First-principles data

Formula; Case; Method; Remark; Thermochemical threshold energy at 0 K [eV]
gas-phase dissociative electron attachment e⁻ + Ti(SMe)4 → Ti(SMe)3 + SMe⁻; -; ωB97M-V//ωB97X-D3(BJ); not checked against measurements; 0.95
the gas-phase dissociative ionization e⁻ + GeMe(NH2) → Ge(NH2) + CH3⁺ + 2 e⁻; -; CCSD(T)//ωB97X-D3(BJ); not checked against measurements; 12.55
the gas-phase dissociative ionization e⁻ + TaFCl3 → TaFCl2 + Cl⁺ + 2 e⁻; -; PBE0-D3(BJ)//ωB97X-D3(BJ); "not checked against measurements; a ground state's spin is unsure"; 17.30
dissociative electron attachment to gas-phase SeBr4 yielding SeBr3⁻ + Br; -; r2SCAN-D4//ωB97X-D3(BJ); not checked against measurements; -2.44
reaction FeF2(CO)(g) + e⁻ → FeF2⁺(g) + CO(g) + 2e⁻; -; CCSD(T)//ωB97X-D3(BJ); not checked against measurements; 11.16
process e⁻ + Mo(O2CH)2 → Mo(O2CH) + O2CH⁻ (dissociative attachment, gas phase); -; B2GP-PLYP-D3(BJ)//ωB97X-D3(BJ); not checked against measurements; 2.06
the gas-phase dissociative electron attachment e⁻ + CrOBr2 → CrOBr + Br⁻; -; CCSD(T)//ωB97X-D3(BJ); "not checked against measurements; some of this molecule's thresholds have a large triples correction; spin-contaminated"; -0.13
gas-phase ion-pair formation e⁻ + SbH2(iPr) → SbH2⁻ + iPr⁺ + e⁻; -; CCSD(T)//ωB97X-D3(BJ); not checked against measurements; 8.21
gas-phase dissociative ionization e⁻ + TiF4(py) → TiF4 + pyridine⁺ + 2 e⁻; py: pyridine; B2GP-PLYP-D3(BJ)//ωB97X-D3(BJ); not checked against measurements; 10.03
gas-phase ion-pair formation e⁻ + MgCl(SMe) → Mg(SMe)⁺ + Cl⁻ + e⁻; -; r2SCAN-D4//ωB97X-D3(BJ); not checked against measurements; 8.27
dissociative electron attachment to gas-phase RuO3F2 yielding RuO2F2⁻ + O; -; CCSD(T)//ωB97X-D3(BJ); "not checked against measurements; a large triples correction"; -1.38
the gas-phase ion-pair formation e⁻ + C2HF3 → C2F3⁺ + H⁻ + e⁻; parent molecule: trifluoroethylene; ωB97M-V//ωB97X-D3(BJ); "not checked against measurements; a ground state's spin is unsure"; 14.15